MoReS2Se2 [P-6m2, hexagonal]
functional: PBE+D3(BJ)
atomic volume: 18 Å^3/atom

AlLaMnO5 [P31, trigonal]
functional: DFT-r2SCAN
highest spin magnetic moment among all atomic sites: 2.790 μ_B

Al2GaInSb4 [Cm, monoclinic]
functional: DFT-r2SCAN
electron effective mass: 0.07 m_e

AlNa3P2 [C2/c, monoclinic], -4.5% biaxial strain in (001), no Poisson relaxation
functional: DFT (LDA)
directionally averaged hole effective mass (harmonic mean): 1.277 m_e

trigonal Te, uniaxial strain ∥ [11-20]: +0.75%
functional: r2SCAN+D3(BJ)
energy difference ΔE with respect to the unstrained lattice: 0.077 meV atom⁻¹
axial stress under uniaxial loading (tensile positive): 0.133 GPa

Ba2O6TiZr [Fm-3m, cubic], uniaxial strain ∥ [111]: -0.5%
functional: CHGNet 0.3.0 (machine-learned potential)
energy difference ΔE with respect to the unstrained lattice: 0.203 meV atom⁻¹
axial stress under uniaxial loading (tensile positive): -0.927 GPa

GeMgSb2 [Pna21, orthorhombic], biaxially strained by -1% in the (001) plane
functional: r2SCANh
calculated energy gap: 1.0 eV

Cl3KSr [P4/mbm, tetragonal]
functional: RPBE+D3
calculated Eg (direct): 5.022 eV

MgO4Ti2 spinel [Fd-3m, cubic]
functional: DFT-r2SCAN
remark: doubtful
G_Hill: 56.82 GPa
E_Hill: 154.1 GPa
C11: 244.9 GPa
C12: 145.3 GPa
C44: 62.04 GPa
Poisson's ratio (Voigt–Reuss–Hill average): 0.356

BrCs2F [R-3m, rhombohedral]
functional: DFT-PBE
static dielectric constant κ: 10

Cd2HgS2Se [P3m1, trigonal], biaxially strained by -1.6% in the (0001) plane
functional: LAK
energy difference ΔE with respect to the unstrained lattice: 4.244 meV atom⁻¹
avg. in-plane stress (+ = tension): -1.467 GPa

AsCu2Ru2Sb [P4mm, tetragonal], keeping the Cu2Fe2AsSb lattice
functional: DFT-PBE
mean density of states in a window of roughly ±0.2 eV centred on EF: 0.508 states/eV per atom